Task: estimate the transition-state theory on HSE06-D3(BJ)//r2SCAN+rVV10 result for the reaction [CH3O3S]* + Ru(tmm)(CO)3 → [CH3O3S]Ru(tmm)(CO)2* + CO (Ru(tmm)(CO)3 = tricarbonyl(trimethylenemethane)ruthenium) at a full inhibitor layer of methanesulfonic acid (bound by MeSO3H + OH* → CH3SO3* + H2O; 3.4 per nm²) on amorphous SiO2 surface with an OH density of 4.1 nm⁻² (1.45 nm² slab cell, gas phase at 10 Pa) (remark: not checked against measurements; from a constrained structure, not a true saddle; one patch of a glass that a learned potential made; the slab has a lower form; with estimated vibrations).
Answer: log10 of the net turnover frequency in s⁻¹ at 150 °C, neglecting competing reactions -23.3, log10 of the net turnover frequency in s⁻¹ at 250 °C, neglecting competing reactions -19.2 and log10 of the net turnover frequency in s⁻¹ at 350 °C, neglecting competing reactions -16.4

Q: What does transition-state theory on HSE06-D3(BJ)//r2SCAN+rVV10 give for the reaction [C6H4N3]* + Mo(CO)6 → [C6H4N3]Mo(CO)5* + CO at a full inhibitor layer of benzotriazole (bound by benzotriazole + NH2* → C6H4N3* + NH3; 3.4 per nm²), less one molecule per cell, on amorphous Si3N4 film surface with NH2 and NH site densities of 4.3 and 4.3 nm⁻², respectively (1.16 nm² slab cell, gas phase at 10 Pa) (remark: not checked against measurements; an unconfirmed saddle; its edge-sharing tetrahedra may be unusually reactive; one patch of a glass that a learned potential made; the separated products may be too high; the slab has a lower form; with estimated vibrations)?
A: The log10 of the net turnover frequency in s⁻¹ at 150 °C, neglecting competing reactions is -7.9, the log10 of the net turnover frequency in s⁻¹ at 250 °C, neglecting competing reactions is -6.4 and the log10 of the net turnover frequency in s⁻¹ at 350 °C, neglecting competing reactions is -5.3.